When Ir6Zr2B (Fm-3m, no. 225) is calculated with DFT (r2SCAN), the elastic constant (C11) is 484 GPa, the elastic constant (C12) is 196 GPa and the elastic constant (C44) is 161 GPa.

When RuNbTi4 (C2/m, no. 12) is calculated with DFT (r2SCAN), the elastic constant (C44) is 56.9 GPa, the elastic constant (C55) is 54.7 GPa, the elastic constant (C66) is 67.3 GPa, the elastic constant (C15) is 4.2 GPa, the elastic constant (C25) is -1.8 GPa and the elastic constant (C35) is -3.0 GPa.

When Cr4SrSe8 (R-3m, no. 166) is calculated with r2SCAN+rVV10, the elastic constant (C11) is 92.3 GPa, the elastic constant (C12) is 33.4 GPa, the elastic constant (C13) is 21.7 GPa, the elastic constant (C33) is 43.1 GPa, the elastic constant (C44) is 15.0 GPa and the elastic constant (C14) is -8.4 GPa.

We ran r2SCAN+rVV10 on NiSb2Se4 (C2/m, no. 12) and found that its elastic constant (C44) is 3.2 GPa, its elastic constant (C55) is 11.7 GPa, its elastic constant (C66) is 40.6 GPa, its elastic constant (C15) is 3.5 GPa, its elastic constant (C25) is 0.8 GPa and its elastic constant (C35) is 0.6 GPa.